Task: estimate the r²SCAN result for the scandium hafnium arsenide Sc5HfAs6 (C2/m, monoclinic).
Answer: Sc-3d N(EF) per eV per Sc atom 0.27, Hf-5d N(EF) per eV per Hf atom 0.36, As-4s N(EF) per eV per As atom 0.001 and As-4p N(EF) per eV per As atom 0.065

Q: What does r²SCAN give for the scandium cobalt tin germanide ScCo4Sn4Ge2 (I-42m, tetragonal)?
A: The Sc-3d N(EF) per eV per Sc atom is 0.56, the Co-3d N(EF) per eV per Co atom is 0.68, the Sn-5s N(EF) per eV per Sn atom is 0.026, the Sn-5p N(EF) per eV per Sn atom is 0.19, the Ge-4s N(EF) per eV per Ge atom is 0.030 and the Ge-4p N(EF) per eV per Ge atom is 0.21.

Q: What does r²SCAN give for intermetallic Sr2Cu5Zn5 (Pmmm, orthorhombic)?
A: The Sr-4d N(EF) per eV per Sr atom is 0.71, the Cu-3d N(EF) per eV per Cu atom is 0.078 and the Zn-3d N(EF) per eV per Zn atom is 0.011.

Q: What does r²SCAN give for Hf2AlN MAX phase (P6_3/mmc, hexagonal)?
A: The Hf-5d N(EF) per eV per Hf atom is 0.49, the Al-3p N(EF) per eV per Al atom is 0.15 and the N-2p N(EF) per eV per N atom is 0.057.

Q: What does r²SCAN give for CrAu6Ga (Fmmm)?
A: The Cr-3d N(EF) per eV per Cr atom is 0.67, the Au-5d N(EF) per eV per Au atom is 0.091, the Ga-4s N(EF) per eV per Ga atom is 0.15 and the Ga-4p N(EF) per eV per Ga atom is 0.40.

Q: What does r2SCAN+rVV10 give for CdI2-type IrTe2?
A: The Ir-5d N(EF) per eV per Ir atom is 0.45, the Te-5s N(EF) per eV per Te atom is 0.013 and the Te-5p N(EF) per eV per Te atom is 0.58.

Q: What does r2SCAN+rVV10 give for Li2SbBr6 (Pnnm, orthorhombic)?
A: The Sb-5s N(EF) per eV per Sb atom is 0.40, the Sb-5p N(EF) per eV per Sb atom is 0.002 and the Br-4p N(EF) per eV per Br atom is 0.22.

Q: What does r²SCAN give for LaIrP (P213)?
A: The La-5d N(EF) per eV per La atom is 0.52, the La-4f N(EF) per eV per La atom is 0.064, the Ir-5d N(EF) per eV per Ir atom is 0.37 and the P-3p N(EF) per eV per P atom is 0.18.

Q: What does r²SCAN give for SrPtGeSi (Cmcm, orthorhombic)?
A: The Sr-4d N(EF) per eV per Sr atom is 0.35, the Pt-5d N(EF) per eV per Pt atom is 0.26, the Ge-4s N(EF) per eV per Ge atom is 0.064, the Ge-4p N(EF) per eV per Ge atom is 0.37 and the Si-3p N(EF) per eV per Si atom is 0.37.

Q: What does r²SCAN give for double perovskite Eu2MgIrO6?
A: The Eu-5d N(EF) per eV per Eu atom is 0.066, the Eu-4f N(EF) per eV per Eu atom is 2.35, the Ir-5d N(EF) per eV per Ir atom is 1.47 and the O-2p N(EF) per eV per O atom is 0.20.

Task: estimate the r²SCAN result for Hf2InC (R3m).
Answer: Hf-5d N(EF) per eV per Hf atom 0.32, In-5s N(EF) per eV per In atom 0.032, In-5p N(EF) per eV per In atom 0.11 and C-2p N(EF) per eV per C atom 0.031

Q: What does r²SCAN give for SrMgCuZn2 (Imm2)?
A: The Sr-4d N(EF) per eV per Sr atom is 0.98, the Cu-3d N(EF) per eV per Cu atom is 0.073 and the Zn-3d N(EF) per eV per Zn atom is 0.006.